Formula	System	Functional	Remark	Isotropic ¹⁷O hyperfine coupling [MHz]	Principal ¹⁷O hyperfine value (smallest in size) [MHz]	Principal ¹⁷O hyperfine value (middle in size) [MHz]	Principal ¹⁷O hyperfine value (largest in size) [MHz]
InGaZnO4 quenched into the amorphous state at 270 K ps⁻¹	O atom (neighbours Ga at 1.87 Å (which has 4 O), Zn at 2.07 Å (4 O), In at 2.15 Å (5 O), In at 2.29 Å (5 O); 4.48 Å from the defect) at an O vacancy holding one H (charge 0; as H on metal; the missing O was bonded to 2 In and 1 Zn; nearest metals In at 1.8 Å, In at 2.0 Å, In at 2.6 Å, Ga at 3.2 Å and Ga at 3.3 Å)	LAK on r²SCAN geometries	not checked against measurements; a learned potential made the glass; this form is never the stable one in HSE06	-43.7	-33.6	-33.7	-63.7